Within transition-state theory with Eckart tunneling on CCSD(T)//ωB97X-D3(BJ), the gas-phase ligand exchange BHBr2 + SiH4 → BH2Br + SiH3Br (remark: not checked against measurements; its basis overbinds saddles with such heavy atoms, so the barrier is probably too low) is found to have a log10 rate constant (cm3 molecule-1 s-1, 100 °C, high-P limit) of -24.6, a log10 rate constant (cm3 molecule-1 s-1, 200 °C, high-P limit) of -22.2, a log10 rate constant (cm3 molecule-1 s-1, 300 °C, high-P limit) of -20.6 and a log10 rate constant (cm3 molecule-1 s-1, 400 °C, high-P limit) of -19.4.

Within HSE, Ni on Ga's site in zinc-blende GaAs [F-43m] (in its lowest form at each charge) is found to have a CTL (-1/-2) referenced to the valence band edge, cell volume changed hydrostatically by -1.5% of 1.263 eV, an ε(-1/-2) − E_VBM at -2% (001) biaxial strain, lowest-energy orientation of 1.206 eV and a (-1/-2) charge transition level above the VBM at -1% strain under uniaxial stress along [110], most favorable defect orientation of 1.205 eV.

The recoil ejection of F from the surface of initially bare Al(110), then modified (added F: 26.7 per nm²) (kick along the outward normal to the F atom, which has 2 F-Al bonds to the surface and is outermost, 0.90 nm² cell at 0 K, one trajectory after a recoil of 9.202 eV) was studied in r2SCAN molecular dynamics, where its upward displacement of the F atom at 5.72 fs equals 0.54 Å, its upward displacement of the F atom at 12.21 fs equals 1.07 Å, its upward displacement of the F atom at 18.61 fs equals 1.51 Å, its upward displacement of the F atom at 27.78 fs equals 2.04 Å, its upward displacement of the F atom at 38.74 fs equals 2.58 Å and its upward displacement of the F atom at 49.13 fs equals 3.02 Å.

Within r2SCAN+rVV10, 4H-SiC(000-1), with one H on each top C atom, after adsorbing 1.0 HCl per nm² (0.98 nm² cell) (remark: a rebuilt layer, which a real surface needn't reach; on the hexagonally stacked one of this polytype's two terraces) is found to have a q_Si from Bader analysis before modification, averaged over surface Si that will bond to 1 added Cl of 2.91 e, a Q_Bader (mean, after modification) of surface Si bonded to 1 added Cl of 2.89 e, a pre-modification average Si–C back-bond distance (bonds that remain unbroken) at surface Si sites that bind 1 added Cl of 1.873 Å and a ⟨d(Si–C)⟩ of the intact back bonds after modification for surface Si bonded to 1 of the added Cl atoms of 1.885 Å.

Within HSE, Hf incorporated on the Al sublattice (Hf_Al) in InAl₃P₄ [P4̄3m] (ordered compound, μi set to the pure elements) (remark: a hybrid suits this metal reservoir poorly; not checked against measurements) is found to have a formation energy with the Fermi level at midgap of 0.59 eV, a most stable charge state with the Fermi level at midgap of 1 e, a ΔEf(q = +1) with the Fermi energy at the VBM of -0.61 eV and a ΔEf(q = 0) with the Fermi energy at the VBM of 1.33 eV.

Within r²SCAN, a Zn atom (bonded to 4 O; 3.94 Å from the defect) at an O vacancy holding one H (charge -1; as H on metal; the missing O was bonded to 2 In and 2 Zn; nearest metals Zn at 1.9 Å, In at 1.9 Å, Zn at 2.1 Å, In at 2.4 Å and Zn at 2.7 Å) in amorphous In-Zn oxide (In:Zn = 1:3) (remark: such values missed their lab check; a learned potential made the glass; it may ionize in a larger cell; metals trap two of the electrons, and in HSE06 such forms are almost never as stable as charge +1) is found to have a C_Q(⁶⁷Zn) of -11.8 MHz and an asymmetry ηQ of the quadrupole coupling tensor of 0.25.

An O atom (bonded to 1 In, 1 Ga and 1 Zn; 2.64 Å from the defect) at interstitial H (charge -1; as a hydroxyl; nearest metals Ga at 2.4 Å, Ga at 2.4 Å, Zn at 2.6 Å, Ga at 3.2 Å and Ga at 3.3 Å) in amorphous InGaZnO4 (cooled at 3 K/ps) was studied in r²SCAN (remark: not checked against measurements; a learned potential made the glass; it may ionize in a larger cell; metals trap two of the electrons, and in HSE06 such forms are almost never as stable as charge +1; without the cell's charged background, about 0.2 eV higher per unit of positive charge; with the core hole its sign may differ), where its O 1s XPS binding energy shift (initial-state approximation) referenced to the mean of all O sites in the defect-free film equals 0.15 eV and its change in the atom's initial-state O 1s binding energy on introducing the defect equals 0.02 eV.

an additional Ar atom in a-Ti₃₅Si₂₂N₄₃ (in one cell, at the most stable site, with nearby atoms Ti 2.83, N 2.90, N 2.91, N 3.03, Ti 3.15, N 3.21, Si 3.25, Ti 3.46 Å away, without zero-point energy) was studied in PBEsol on rescaled r2SCAN geometries (remark: not checked against measurements; a learned potential made the glass), where its dissolution energy at the most stable site per atom, from Ar gas equals 0.72 eV.

Within r²SCAN, the F-Y pair (F_O–Y_Hf) in HfZrO₄ (HZO) [Pc] (polar o-phase, (001) planes stacked Hf/Zr/Hf/Zr, q = -2, O site with 2 × d(Zr–O) of 2.04–2.16 Å and 1 × d(Hf–O) of 2.13 Å) is found to have a mean QTAIM charge q(O) of 2 atoms 2.2 Å from the centre of the defect of -1.36 e, a mean QTAIM charge q(O) of 2 atoms 2.4 Å from the centre of the defect of -1.34 e, a Bader charge on a single O atom at 2.6 Å from the defect centre of -1.32 e, a Bader charge on a single Zr atom at 2.7 Å from the defect centre of 2.66 e, a Bader charge on a single Zr atom at 2.9 Å from the defect centre of 2.20 e and a mean QTAIM charge q(O) of 2 atoms 3.2 Å from the centre of the defect of -1.35 e.

Ir incorporated on the vanadium sublattice (Ir_V) in V₂N (divanadium nitride) [P3̄1m] was studied in RPBE on r2SCAN geometries (remark: not checked against measurements), where its heat of solution of iridium (references: bulk Ir and bulk V) equals 2.60 eV.

Within r2SCAN+rVV10 on rescaled rev-vdW-DF2 geometries, F at a subsurface interstitial site of the Ni-terminated δ-phase Ni₂Si(100) surface (lattice setting b < a < c, 1.9 × 10¹⁴ F atoms/cm², most stable site at depth ≤ 2.15 Å) (remark: the same calculation in rev-vdW-DF2 missed its lab check on pure metals) is found to have an energy relative to the adsorbed state F* of 3.51 eV.

NbBr₅* → NbBr₄* + Br* on I-precovered, Si-terminated NbSi₂(101̄2) (5.2 I/nm²) (in-plane cell area 1.53 nm²) was studied in r2SCAN+rVV10//rev-vdW-DF2 (remark: the same calculation in rev-vdW-DF2 missed its lab check on clean surfaces' barriers; the saddle has no imaginary mode on a rigid slab; the surface itself rearranges; the layer rearranges into a higher form than its reference, and a lower one may exist), where its apparent activation energy relative to the gas-phase reactant equals 0.30 eV.

Within r²SCAN, Ni₃Si (trinickel silicide) [Pm3̄m] (L1_2 structure, uniaxial tension along [110], all other stress components relaxed) (remark: past the first instability in r2SCAN) is found to have a volume change at 5% tensile strain of 2.1 %, a volume change at 7.5% tensile strain of 2.9 %, a volume change at 8.1% tensile strain of 3.0 %, a volume change at 8.8% tensile strain of 3.1 %, a volume change at 9.3% tensile strain of 3.2 % and a volume change at 10% tensile strain of 3.3 %.

Within DFT-LDA, HfO₂ in the tetragonal P42/nmc structure with Gd replacing 6.25% of the cations, charge-balanced by vacancies on 1.56% of the O sites (epitaxially strained to the (111) plane of the polar phase at -2% biaxial strain, in its own lowest-energy orientation, single Hf₃₀Gd₂O₆₃ SQS) (remark: the same calculation in r2SCAN+rVV10 missed its lab check; the tetragonal cell is distorted, and is tetragonal only on average) is found to have a ΔE vs. polar Pca21 film of -1.5 meV per formula unit.

the elementary step RuO₄* → RuO₃* + O* on RuSi(110) (CsCl structure, Ru/Si termination) precovered with 6.2 Cl nm⁻² (in-plane cell area 0.97 nm²) was studied in rev-vdW-DF2 (remark: the saddle has no imaginary mode on a rigid slab; the surface itself rearranges; the layer rearranges into a higher form than its reference, and a lower one may exist; the search may have missed a lower arrangement of the layer), where its Ru–O distance in the transition state, breaking bond equals 2.37 Å, its q_Bader(ads) at the TS equals -4.44 e and its zero-point energy contribution to the forward activation barrier equals -0.02 eV.

Within DD-PBE0 on HSE06 geometries, the Y-vacancy pair (Y_Al–Vac_Al) in wurtzite aluminum nitride [P6₃mc] (charge -1, spin 1, about Cs symmetry, nucleus: N with 2 Al at 1.78 to 1.79 Å and 1 Y at 2.10 Å, 3.16 Å from the atom with the most spin) is found to have an isotropic ¹⁴N hfcc of 10.9 MHz, a ¹⁴N anisotropic hyperfine constant b (A∥ = a + 2b) of 5.30 MHz and a site spin magnetisation (Voronoi-cell integration) of 0.234 electrons.

Within r2SCAN+rVV10, a free-standing (011) film of 8 cation layers cut from polar orthorhombic (Pca21) ZrO2 (polar axis c, with 1 × (O²⁻ added on the positive face and O²⁻ taken off on the negative face) per 38 Å² cell) (remark: not checked against measurements; includes the effect of the field from its faces' net charge; the bare film is only metastable; it may have no barrier to the lower form; only metastable) is found to have an energy change relative to the bare film per pair of surface charges added (negative = favorable) of -0.049 eV.

Hf(cyclo[CCHCHCHCH])CpCl2 adsorbed on Hf/N-terminated HfN(100) was studied in RPBE//rev-vdW-DF2 (remark: the same calculation in rev-vdW-DF2 missed its lab check), where its reaction energy to form it from solid hafnium and gaseous CH₄, HCl and H₂ equals 7.68 eV.

Within HSE06-D3(BJ)//r2SCAN+rVV10 with a CCSD(T) cluster correction, the reaction GeCl3* + H* → GeCl2* + HCl(g) (elimination from an adsorbed fragment; the group's Cl leaves with the other site's H, and its Ge atom bonds to that site) at two bonded surface atoms (Ge-GeCl3 and Ge-H) on Si(110) (rest of the surface covered with H) (in-plane supercell area of 1.25 nm²) (remark: not checked against measurements; the saddle may be that of another motion) is found to have an activation energy Ea of 2.19 eV, a reverse activation energy relative to the adsorbed products of 0.31 eV and an overall Ea (max. rise from any state to a later state, incl. desorption) of 2.19 eV.

Sr incorporated on the Nb sublattice (Sr_Nb) in B-niobium(V) oxide [C2/c] (chemical potentials referenced to the elemental phases) was studied in HSE (remark: a hybrid suits this metal reservoir poorly; not checked against measurements), where its formation energy with the Fermi level at midgap equals 5.11 eV, its most stable charge state with the Fermi level at midgap equals -3 e, its ΔEf(q = +3) with the Fermi energy at the VBM equals 1.84 eV, its ΔEf(q = +1) with the Fermi energy at the VBM equals 4.17 eV, its ΔEf(q = 0) with the Fermi energy at the VBM equals 5.76 eV and its ΔEf(q = -1) with the Fermi energy at the VBM equals 7.47 eV.

Ni incorporated on the Sn sublattice (Ni_Sn) in rutile tin dioxide [P4₂/mnm] (charge -1, spin 3/2, about D2h symmetry, nucleus: Ni with 6 O at 2.00 to 2.03 Å, part of the defect and with the most spin) was studied in HSE (remark: transition-metal guests' couplings missed their lab check; the ground state is unsure; much of the isotropic part may be the PAW potential's error; the orbital term is left out, and may be large), where its smallest-magnitude principal value of the ⁶¹Ni hyperfine tensor equals 50.5 MHz, its principal component of A(⁶¹Ni) with the second-largest absolute value equals 62.7 MHz, its principal component of A(⁶¹Ni) with the largest absolute value equals 106 MHz and its core-polarization contribution to the ⁶¹Ni isotropic hyperfine coupling constant equals 73.5 MHz.

the encounter complex in the gas-phase protolytic reaction of Sc(NH₂)Cl₂ with NH₃ yielding Sc(NH₂)₂Cl and HCl (singlet state) was studied in ωB97X-D3(BJ), where its H-Cl internuclear distance for the bond formed in going from reactants to products equals 3.18 Å and its hydrogen-chlorine bond order from Mayer analysis for the bond that the reaction forms equals 0.00.

monoclinic Hf₀.₅Zr₀.₅O₂ (P21/c) alloyed with Zn and W at 3.12% and 3.12% of the metal sites, respectively (zero stress, one Hf₁₅Zr₁₅ZnWO₆₄ special quasirandom structure (SQS)) was studied in HSE, where its orientationally averaged static dielectric constant, clamped cell equals 19.0, its smallest principal static relative permittivity, strain-clamped equals 15.9, its intermediate principal value of the clamped static dielectric tensor equals 19.6 and its highest principal static relative permittivity at constant strain equals 21.3.

antipolar orthorhombic Pbca ZrO₂ with a gallium cation fraction of 6.25% and a compensating oxygen-vacancy concentration of 1.56% of O sites (epitaxially strained to the (001) plane of the polar phase at -3% biaxial strain, in its own lowest-energy orientation, single Zr₃₀Ga₂O₆₃ SQS) was studied in GGA-PBEsol (remark: not checked against measurements), where its computed VBM–CBM gap (counting any defect levels) equals 3.50 eV.

Within r2SCAN+rVV10, a bilayer of MoSiGeN4 (N-Si-N-Mo-N-Ge-N from the bottom) on MoSiGeN4 (N-Ge-N-Mo-N-Si-N from the bottom) in AbBcBbA BcCaCcB stacking (stacking sequence read from the bottom up, capital letters denote anions) (remark: not checked against measurements) is found to have an interlayer spacing d (between the facing atomic planes) of 2.974 Å, a Δφ (electrostatic potential in vacuum, above minus below) of 163.3 mV, an interlayer C-mode frequency (rigid-layer approximation) of 18.0 cm⁻¹, a rigid-layer compressional mode frequency of 31.7 cm⁻¹, a ΔV (electrostatic potential averaged over atomic sites, top layer − bottom layer) of 159.3 mV and a 2D electron density lost by the bottom layer to the top layer of -3.36 ×10¹² cm⁻².

Within B3LYP-D4/C-PCM, TS2 of H₂SO₅-mediated oxidation of the Si-Ge bond in the SiH₂(OH)-GeH₃ cluster (SiGe model) in aqueous solution (3 further explicit waters, etchant at 1 mol/L, its parts already together, multistep oxidation; at this point: Si-O forms, Ge-O forms, Si-Ge breaks, O-O breaks and H transfer) is found to have a distance between the central Si and the leaving Ge of 2.490 Å, an imaginary frequency magnitude of 486 cm⁻¹, an incipient Si–O bond length of 2.870 Å and a ∠(incoming group···central atom–leaving group) of 104 deg.

Within r2SCAN+rVV10, InMe3 adsorbed on fluorinated wurtzite ZnO(0001), with 5.6 bridging F per nm² (adsorbed without dissociation, 0.92/nm²) (remark: the slab has an unscreened polarization field; at best metastable, as a reacted form is lower in r2SCAN+rVV10; a bond of the surface opens) is found to have a min. d(In–Zn), adsorbate In to surface Zn of 2.91 Å, a min. d(In–F), adsorbate In to surface F of 2.18 Å, a min. d(C–Zn), adsorbate C to surface Zn of 2.11 Å, a largest adsorption-induced change in In-C bond length of 0.256 Å and a largest adsorption-induced change in C-H bond length of 0.013 Å.

Within r²SCAN, an O atom (bonded to 4 Zn; 3.41 Å from the defect) at an O vacancy holding one H (charge +1; as H on metal; the missing O was bonded to 1 Ga and 3 Zn; nearest metals Zn at 1.7 Å, Zn at 2.1 Å, Zn at 2.2 Å, Ga at 3.0 Å and Zn at 3.4 Å) in a-GaZnO (Ga:Zn = 1:5) (remark: not checked against measurements; a learned potential made the glass; without the cell's charged background, about 0.2 eV higher per unit of positive charge; with the core hole its sign may differ) is found to have an O 1s XPS binding energy shift (initial-state approximation) referenced to the mean of all O sites in the defect-free film of 0.24 eV and a change in the atom's initial-state O 1s binding energy on introducing the defect of 0.17 eV.

Within binary-encounter-Bethe (BEB) theory on G0W0 levels//ωB97X-D3(BJ), gaseous Cr(CO)4(PH3) (name: tetracarbonyl(phosphine)chromium) (remark: not checked against measurements) is found to have a total EI cross section (8 eV) of 0.154 Å², a total EI cross section (10 eV) of 0.858 Å², a total EI cross section (12 eV) of 1.54 Å², a total EI cross section (15 eV) of 2.88 Å², a total EI cross section (20 eV) of 7.06 Å² and a total EI cross section (30 eV) of 13.7 Å².

the aqueous conversion of [WO2(H2PO4)2(OH)(H2O)]⁻ (distorted octahedral, singlet, ligand bound by 2 phosphoryl O, protonated at phosphoryl O ×4) to [WO(HPO4)(H2PO4)(OH)2]⁻ (octahedral, singlet, ligand bound by 3 phosphoryl O, protonated at phosphoryl O ×3) (balanced by liquid water; ligand, in any protonation state: phosphate) was studied in r2SCAN-D4/SMD//B3LYP-D4 with no outer waters (remark: not checked against measurements), where its Gibbs energy change under standard-state conditions at 25 °C equals 26.2 kJ/mol.

A free-standing [110] NW (diameter 1.05 nm) of PtAl₂ (platinum dialuminide) [Fm3̄m] (periodic Al₁₄Pt₇ cell of 21 atoms, current parallel to the wire, at 300 K) was studied in PBEsol + non-self-consistent spin-orbit coupling on rescaled r2SCAN geometries (remark: not checked against measurements; partly reconstructed from the ideal cut), where its conductance in the ballistic limit equals 6.10 G₀, its specific ballistic conductance Gb/A equals 0.550 ×10¹⁵ S/m², its per-area ballistic conductance ratio (G/A)/(G/A)_bulk equals 0.642 and its (σ/τ)/(σ/τ)_bulk at equal constant τ equals 0.507.

the aqueous cleavage of the Ge-Si bond of GeH2-Si on an edge of a ten-atom cage cut from silicon and capped with H, as on a (100) face, with Si elsewhere (a cluster model of SiGe) by OH⁻ (3 further explicit waters, etchant at 1 mol/L, direct path with no adduct) was studied in ωB97M-V/C-PCM//B3LYP-D4 (remark: this method missed its lab check), where its Gibbs free energy of the reactant complex relative to the separated reactants at 25 °C equals 41.2 kJ/mol, its ΔG(INT) relative to isolated reactants (bond cleaved, new group on central atom, T = 25 °C) equals 77.1 kJ/mol, its ΔG‡(TS2, H transfer) measured from the separated reactants at 25 °C equals 111.0 kJ/mol and its free energy of the product complex with respect to the isolated reactants at 25 °C equals 50.3 kJ/mol.